r²SCAN run on ZrMnFeSi2 [I-4m2, #119] (remark: metallic, and in good metals electrons carry most of the heat) finished: Pugh ratio (K/G) = 1.70, longitudinal elastic wave velocity (v_l) = 6.38 km s⁻¹, transverse elastic wave velocity v_t = 3.66 km s⁻¹, v_m = 4.07 km s⁻¹, Debye temperature T_D = 498 K, minimal lattice thermal conductivity (k_min) = 1.3 W m⁻¹ K⁻¹
r²SCAN run on K2CdP2O7 [C2/c, #15] finished: Pugh ratio (K/G) = 2.08, longitudinal elastic wave velocity (v_l) = 5.20 km s⁻¹, transverse elastic wave velocity v_t = 2.81 km s⁻¹, v_m = 3.14 km s⁻¹, Debye temperature T_D = 389 K, minimal lattice thermal conductivity (k_min) = 1.0 W m⁻¹ K⁻¹
r²SCAN run on La2WO4(TeO3)2 [C2/c, #15] finished: Pugh ratio (K/G) = 2.15, longitudinal elastic wave velocity (v_l) = 4.57 km s⁻¹, transverse elastic wave velocity v_t = 2.45 km s⁻¹, v_m = 2.74 km s⁻¹, Debye temperature T_D = 332 K, minimal lattice thermal conductivity (k_min) = 0.88 W m⁻¹ K⁻¹
r2SCAN+rVV10 run on Ca4As3 [I-43d] (remark: metallic, and in good metals electrons carry most of the heat) finished: Pugh ratio (K/G) = 1.88, longitudinal elastic wave velocity (v_l) = 4.86 km s⁻¹, transverse elastic wave velocity v_t = 2.71 km s⁻¹, v_m = 3.02 km s⁻¹, Debye temperature T_D = 307 K, minimal lattice thermal conductivity (k_min) = 0.67 W m⁻¹ K⁻¹
r2SCAN+rVV10 run on C15H10CsNO5 [P21, #4] finished: Pugh ratio (K/G) = 3.38, longitudinal elastic wave velocity (v_l) = 3.48 km s⁻¹, transverse elastic wave velocity v_t = 1.61 km s⁻¹, v_m = 1.81 km s⁻¹, Debye temperature T_D = 247 K, minimal lattice thermal conductivity (k_min) = 0.78 W m⁻¹ K⁻¹
r²SCAN run on ordered Hg0.5Zn0.5S [Pmn21, #31] finished: Pugh ratio (K/G) = 2.88, longitudinal elastic wave velocity (v_l) = 4.00 km s⁻¹, transverse elastic wave velocity v_t = 1.95 km s⁻¹, v_m = 2.19 km s⁻¹, Debye temperature T_D = 231 K, minimal lattice thermal conductivity (k_min) = 0.55 W m⁻¹ K⁻¹
r²SCAN run on Zr3NiPd3As4 [Pm, #6] (remark: metallic, and in good metals electrons carry most of the heat) finished: Pugh ratio (K/G) = 2.30, longitudinal elastic wave velocity (v_l) = 5.15 km s⁻¹, transverse elastic wave velocity v_t = 2.70 km s⁻¹, v_m = 3.02 km s⁻¹, Debye temperature T_D = 345 K, minimal lattice thermal conductivity (k_min) = 0.86 W m⁻¹ K⁻¹
r²SCAN run on ruthenium disulfide [Pnnm, #58] finished: Pugh ratio (K/G) = 1.47, longitudinal elastic wave velocity (v_l) = 7.43 km s⁻¹, transverse elastic wave velocity v_t = 4.44 km s⁻¹, v_m = 4.91 km s⁻¹, Debye temperature T_D = 588 K, minimal lattice thermal conductivity (k_min) = 1.5 W m⁻¹ K⁻¹